{"compound": "intermetallic Ca2PuIr2", "space_group": "Immm", "method": "r²SCAN", "states at the Fermi level per eV per atom of its element (Ca 3d)": 0.14, "states at the Fermi level per eV per atom of its element (Pu 6d)": 0.33, "states at the Fermi level per eV per atom of its element (Pu 5f)": 0.79, "states at the Fermi level per eV per atom of its element (Ir 5d)": 0.33}
{"compound": "ZrAs2Te", "space_group": "Pm", "method": "r²SCAN+rVV10", "energy of formation [eV per atom]": -0.7}
{"compound": "Au8InSb2", "space_group": "P-1", "method": "r²SCAN", "states at Fermi level with spin-orbit coupling [per eV per atom]": 0.32}
{"compound": "intermetallic Cu15Zn", "space_group": "P4/mmm", "method": "r²SCAN", "absorption of a small sphere in water (400 to 700 nm) [μm²/μm³]": 28, "absorption of a small sphere in water (700 to 1350 nm) [μm²/μm³]": 0.91}